Calculated properties

At the SevenNet-l3i5 (machine-learned potential) level, LaTeSe2O [P4/nmm] shows a bulk modulus B_0 of 57 GPa.
According to PET-OMat-S (machine-learned potential), MgZn2S2Se [P3m1] has a bulk modulus B_0 of 59 GPa.